First-principles data

With PBE0-D3(BJ)/SMD//B3LYP-D4 with no outer waters and a literature proton hydration energy, we obtain for the aqueous half-reaction [Cu(C2H8N2)(H2O)3]²⁺ + e⁻ ⇌ [Cu(C2H8N2)(H2O)]⁺ + 2 H2O (ligand, in any protonation state: ethylenediamine) (remark: the same calculation in ωB97M-V/SMD missed its lab check; the method's mean absolute error on like measurements is 0.38 V) a standard-state reduction potential referenced to SHE of 0.13 V.
Calculations on the aqueous half-reaction [Sn(H2PO4)(OH)3(H2O)2] + 2 e⁻ ⇌ [Sn(HPO4)(OH)2]²⁻ + 3 H2O (ligand, in any protonation state: phosphate) with LC-ωPBE-D3(BJ)/SMD//B3LYP-D4 with no outer waters and a literature proton hydration energy (remark: the same calculation in ωB97M-V/SMD missed its lab check; the method's mean absolute error on like measurements is 0.44 V) yield a standard-state reduction potential referenced to SHE of -0.19 V.